Within r2SCAN, Ga8N2AsP3Sb2 in C2 is found to have a median photon energy of the optical transitions of 4.210 eV.